Simulation summary

## BPO4(100)/PbSe(100) heterojunction
r2SCAN+rVV10 with HSE06 band edges results
remark: this method missed its lab check
conduction band offset ΔEc (positive if lower in PbSe): 2.14 eV

## cubic SrZrO3(100)/PbTe(100) heterojunction
r2SCAN+rVV10 with HSE06 band edges results
remark: this method missed its lab check
conduction band offset ΔEc (positive if lower in PbTe): 2.49 eV

## Fm-3m BaTe(100) on Fm-3m PbS(111)
r2SCAN+rVV10 with HSE06 band edges results
remark: this method missed its lab check
conduction band offset ΔEc (positive if lower in PbS): 1.06 eV

## Bi2Se3O10(110)/Sr3As4(010) heterojunction
r2SCAN+rVV10 with HSE06 band edges results
remark: this method missed its lab check
conduction band offset ΔEc (positive if lower in Sr3As4): -0.41 eV

## orthorhombic BiVO4(010)/AlInN2(010) [wurtzite (10-10)] heterojunction
r2SCAN+rVV10 with HSE06 band edges results
remark: this method missed its lab check
conduction band offset ΔEc (positive if lower in AlInN2): -0.62 eV

## rhombohedral MoS2(0001)/PbTe(100) heterojunction
r2SCAN+rVV10 with HSE06 band edges results
remark: this method missed its lab check
conduction band offset ΔEc (positive if lower in PbTe): 0.36 eV

## CdCl2(0001)/rhombohedral GeTe(11-20) heterojunction
r2SCAN+rVV10 with HSE06 band edges results
remark: this method missed its lab check
conduction band offset ΔEc (positive if lower in GeTe): 0.05 eV

## Bi4Ge3O12(110)/cubic CdSe(110) heterojunction
r2SCAN+rVV10 with HSE06 band edges results
remark: this method missed its lab check
conduction band offset ΔEc (positive if lower in CdSe): 1.59 eV

## TiP2S6(100)/BiOF(001) heterojunction
r2SCAN+rVV10 with HSE06 band edges results
remark: this method missed its lab check
conduction band offset ΔEc (positive if lower in BiOF): -1.40 eV

## PbCl2(001)/MoO3(100) heterojunction
r2SCAN+rVV10 with HSE06 band edges results
remark: this method missed its lab check
conduction band offset ΔEc (positive if lower in MoO3): 3.17 eV

## hexagonal Si3N4(10-10)/Bi2Te2Se(0001) heterojunction
r2SCAN+rVV10 with HSE06 band edges results
remark: this method missed its lab check
conduction band offset ΔEc (positive if lower in Bi2Te2Se): 4.34 eV

## F-43m TaRuSb(110) on R-3 Ba2BiSbO6(10-14)
r2SCAN+rVV10 with HSE06 band edges results
remark: this method missed its lab check
conduction band offset ΔEc (positive if lower in Ba2BiSbO6): 0.12 eV

## Ibam Ba2ZnSb2(010) on Ia-3 Sc2O3(100)
r2SCAN+rVV10 with HSE06 band edges results
remark: this method missed its lab check
conduction band offset ΔEc (positive if lower in Sc2O3): -0.83 eV